Calculated properties

Within DD-r2SCAN, oxygen-site selenium in monoclinic hafnia (3-fold Hf-coordinated O site, mean distance 2.08 Å, total magnetic moment 0 μB for q = +2 and 1 μB for q = +1) (remark: it has rearranged away from the named sites; a lower electronic state was found; one charge is never the lowest (negative U); the host also self-traps holes; such values missed their lab check) is found to have a vertical emission energy if radiative (hole capture at charge +1) of 0.86 eV and a vertical photoionization energy (hole release from charge +2) of 5.07 eV.